DFT results

HfI₆O₃Th₂ (#8) was studied in rVV10, where its conduction-band effective mass equals 0.64 m_0.